Simulation summary

Compound & Symmetry & Case & Method & Remark & Result \\
\hline
Cu₂FeInSe₄ & I4̄2m, tetragonal & - & r²SCAN & - & rms displacement along one axis at 0 K (Cu) 0.053 Å; rms displacement along one axis at 0 K (Fe) 0.047 Å; rms displacement along one axis at 0 K (In) 0.042 Å; rms displacement along one axis at 0 K (Se) 0.044 Å \\
CuAu-ordered Ga₀.₅Al₀.₅N & - & Nᵢ center & r²SCAN with HSE06 band edges & further charges may be stable & zero phonon line (hole capture at charge 0) 2.10 eV; relaxation energy (hole capture at charge 0) 1.17 eV; mean phonon energy (hole capture at charge 0) 83 meV; lower bound on the Huang Rhys factor (hole capture at charge 0) 14.1; classical barrier to nonradiative capture (hole capture at charge 0) 0.18 eV; emission peak if radiative (hole capture at charge 0) 0.92 eV \\
Mn₂N & Cmcm, orthorhombic & - & r²SCAN & - & elastic constant (C11) 281 GPa; elastic constant (C12) 56.8 GPa; elastic constant (C13) 28.8 GPa; elastic constant (C22) 262 GPa; elastic constant (C23) 16.7 GPa; elastic constant (C33) 306 GPa \\
B₂S₃ & P2₁/c, monoclinic & electrons & r²SCAN with spin–orbit coupling & - & Seebeck coefficient at 600 K (doping 1e+18 per cm³) -591 μV/K; Seebeck coefficient at 600 K (doping 1e+19 per cm³) -394 μV/K; Seebeck coefficient at 600 K (doping 1e+20 per cm³) -200 μV/K; Seebeck coefficient at 600 K (doping 1e+21 per cm³) -45 μV/K \\
Cs₂UO₂Cl₄ & C2/m, monoclinic & calculated at 300 K & r²SCAN+rVV10 & - & median free path (heat carriers) 6.7 nm; median lifetime (heat carriers) 4.7 ps \\
zirconium nitride iodide/bismuth telluroiodide van der Waals heterostructure & - & - & HSE06 with a spin-orbit shift & unreliable, as it has next to no gap & theoretical lower sheet's gap 0.974 eV; theoretical upper sheet's gap 1.168 eV \\
CrPt2Cu & I4/mmm & - & r²SCAN with spin–orbit coupling & - & magnetic anisotropy constant 3.96 MJ/m³; magnetic anisotropy energy 1.4 meV per magnetic atom \\
SrPdPt₂O₆ & Cmmm, orthorhombic & - & r²SCAN & - & electron polaron mass 3.1 m_e \\
CsScMo₂O₈ & P3̄m1, trigonal & Oᵢ center, under the most favorable growth conditions for the defect & r²SCAN with HSE06 band edges & - & formation energy with Fermi level at valence band top (charge +2) 0.22 eV; formation energy with Fermi level at valence band top (charge +1) 0.69 eV \\
GeSi₂O₆ & C2/c, monoclinic & calculated at 300 K & r²SCAN & - & four phonon percent of heat carrying phonons scattering 7; tunnelling percent of conductivity 7 \\
orthorhombic BaSi₂ & Pnma, orthorhombic & holes & r²SCAN with spin–orbit coupling & The undoped crystal's own electrons and holes change the coefficient by 10 μV/K or more up to 10¹⁸ per cm³ at 900 K, and the second set's often at heavier doping and lower temperature too. Those values hang on the gap, and on giving electrons and holes the same relaxation time. r2SCAN usually makes a gap too narrow. HSE06 gives these bands a gap of 1.28 eV & highest power factor over relaxation time (with a coefficient of at least 100 microvolt per K, 300 K) 5.9 ×10¹⁰ W/(m K² s) \\
RbCuCl₂F & I4/mcm, tetragonal & - & r²SCAN & - & energy above hull 31 meV/atom \\
Ca₆AuIn₂ & P4₂/mnm, tetragonal & - & r²SCAN & - & field gradient Vzz (Au) -7.92 ×10²¹ V/m²; field gradient's asymmetry (Au) 0.26; quadrupole coupling size (Au) 105 MHz; highest NQR line (Au) 53.0 MHz \\
Ag₂Ti₄O₉ & C2/m, monoclinic & Co_Ti center, Wyckoff 4i, x = 0.3, y = 0, z = 0.61, at equilibrium with the decomposition phases & r²SCAN with HSE06 band edges & - & formation energy with Fermi level in mid gap 0.28 eV \\
Ni2RuRh5 & I4/mmm & - & r²SCAN with spin–orbit coupling & - & magnetic anisotropy constant -0.71 MJ/m³; magnetic anisotropy energy -0.12 meV per magnetic atom \\
Mg₃Si₉B₃₆C & R3m, rhombohedral & calculated at 300 K & r²SCAN & - & lattice thermal conductivity 2.3 W/(m K); isotopically pure lattice thermal conductivity 2.5 W/(m K); lattice thermal conductivity in 100 nm grains 2.2 W/(m K); lattice thermal diffusivity 1.0 mm²/s; heat capacity weighted anharmonic linewidth percent of frequency 4.2 \\